{"compound": "Sc2CoCuSn2", "space_group": "P3m1", "method": "DFT (r2SCAN)", "mean Bader charge (Sc) [e]": 1.52, "mean Bader charge (Co) [e]": -0.66, "mean Bader charge (Cu) [e]": -0.68, "mean Bader charge (Sn) [e]": -0.85}
{"compound": "Ti2Se", "space_group": "C2/m", "method": "DFT (r2SCAN)", "mean Bader charge (Ti) [e]": 0.66, "mean Bader charge (Se) [e]": -1.31}
{"compound": "Ca5Co2N6", "space_group": "C2/c", "method": "DFT (r2SCAN)", "mean Bader charge (Ca) [e]": 1.46, "mean Bader charge (Co) [e]": 1.10, "mean Bader charge (N) [e]": -1.58}
{"compound": "CsAuPuSe3", "space_group": "Cmcm", "method": "r2SCAN+rVV10", "mean Bader charge (Cs) [e]": 0.80, "mean Bader charge (Au) [e]": -0.14, "mean Bader charge (Pu) [e]": 1.79, "mean Bader charge (Se) [e]": -0.82}
{"compound": "HgRu2O6", "space_group": "P-31m", "method": "DFT (r2SCAN)", "mean Bader charge (Hg) [e]": 1.25, "mean Bader charge (Ru) [e]": 2.11, "mean Bader charge (O) [e]": -0.91}
{"compound": "CaTa2O6", "space_group": "C2/m", "method": "DFT (r2SCAN)", "mean Bader charge (Ca) [e]": 1.67, "mean Bader charge (Ta) [e]": 2.96, "mean Bader charge (O) [e]": -1.27}
{"compound": "LaPd4Cu", "space_group": "Cmmm", "method": "DFT (r2SCAN)", "mean Bader charge (La) [e]": 1.68, "mean Bader charge (Pd) [e]": -0.44, "mean Bader charge (Cu) [e]": 0.07}
{"compound": "SrNi2Sn2", "space_group": "Fddd", "method": "DFT (r2SCAN)", "mean Bader charge (Sr) [e]": 1.40, "mean Bader charge (Ni) [e]": -0.51, "mean Bader charge (Sn) [e]": -0.19}
{"compound": "Ga3AsTe2Se", "space_group": "Cm", "method": "r2SCAN+rVV10", "mean Bader charge (Ga) [e]": 0.78, "mean Bader charge (As) [e]": -0.73, "mean Bader charge (Te) [e]": -0.44, "mean Bader charge (Se) [e]": -0.72}
{"compound": "Ca6P3N", "space_group": "R-3", "method": "r2SCAN+rVV10", "mean Bader charge (Ca) [e]": 1.41, "mean Bader charge (P) [e]": -2.13, "mean Bader charge (N) [e]": -2.08}
{"compound": "Hf6RuAs2", "space_group": "P-62m", "method": "DFT (r2SCAN)", "mean Bader charge (Hf) [e]": 1.03, "mean Bader charge (Ru) [e]": -2.42, "mean Bader charge (As) [e]": -1.87}
{"compound": "YIr6Ge3Si", "space_group": "P-6m2", "method": "DFT (r2SCAN)", "mean Bader charge (Y) [e]": 1.84, "mean Bader charge (Ir) [e]": -0.76, "mean Bader charge (Ge) [e]": 0.40, "mean Bader charge (Si) [e]": 1.49}
{"compound": "NiPt(CN)6", "space_group": "Fm-3m", "method": "DFT (r2SCAN)", "mean Bader charge (Ni) [e]": 1.42, "mean Bader charge (Pt) [e]": 1.08, "mean Bader charge (C) [e]": 0.94, "mean Bader charge (N) [e]": -1.36}
{"compound": "pyrite-type PtBi2", "method": "r2SCAN+rVV10", "mean Bader charge (Pt) [e]": -0.84, "mean Bader charge (Bi) [e]": 0.42}
{"compound": "Ca5AgIn4", "space_group": "P4/mmm", "method": "DFT (r2SCAN)", "mean Bader charge (Ca) [e]": 1.31, "mean Bader charge (Ag) [e]": -1.37, "mean Bader charge (In) [e]": -1.30}
{"compound": "La4Pd10In21", "space_group": "C2/m", "method": "DFT (r2SCAN)", "mean Bader charge (La) [e]": 1.41, "mean Bader charge (Pd) [e]": -0.92, "mean Bader charge (In) [e]": 0.17}
{"compound": "Hf6FeGa2", "space_group": "P-62m", "method": "DFT (r2SCAN)", "mean Bader charge (Hf) [e]": 0.90, "mean Bader charge (Fe) [e]": -2.13, "mean Bader charge (Ga) [e]": -1.64}
{"compound": "TaVSn", "space_group": "I4mm", "method": "DFT (r2SCAN)", "mean Bader charge (Ta) [e]": 0.14, "mean Bader charge (V) [e]": 0.44, "mean Bader charge (Sn) [e]": -0.58}
{"compound": "C14H13BrCl2N2O2PtS", "space_group": "P-1", "method": "r2SCAN+rVV10", "mean Bader charge (N) [e]": -1.26, "mean Bader charge (H) [e]": 0.10, "mean Bader charge (Pt) [e]": 0.60, "mean Bader charge (C) [e]": 0.20, "mean Bader charge (O) [e]": -1.25, "mean Bader charge (S) [e]": 1.41}
{"compound": "Ac2Sc2Ge2C", "space_group": "I4/mmm", "method": "DFT (r2SCAN)", "mean Bader charge (Ac) [e]": 1.58, "mean Bader charge (Sc) [e]": 1.62, "mean Bader charge (Ge) [e]": -2.10, "mean Bader charge (C) [e]": -2.19}
{"compound": "Sr3LaFe2O8", "space_group": "Amm2", "method": "r2SCAN+U", "mean Bader charge (Sr) [e]": 1.59, "mean Bader charge (La) [e]": 2.11, "mean Bader charge (Fe) [e]": 1.92, "mean Bader charge (O) [e]": -1.34}
{"compound": "Ca4Bi2O9", "space_group": "P-3c1", "method": "DFT (r2SCAN)", "mean Bader charge (Ca) [e]": 1.60, "mean Bader charge (Bi) [e]": 2.52, "mean Bader charge (O) [e]": -1.27}
{"compound": "CsPrSiO4", "space_group": "P21/m", "method": "DFT (r2SCAN)", "mean Bader charge (Cs) [e]": 0.88, "mean Bader charge (Pr) [e]": 2.24, "mean Bader charge (Si) [e]": 3.28, "mean Bader charge (O) [e]": -1.60}
{"compound": "Fe3Si", "space_group": "Immm", "method": "DFT (r2SCAN)", "mean Bader charge (Fe) [e]": 0.08, "mean Bader charge (Si) [e]": -0.23}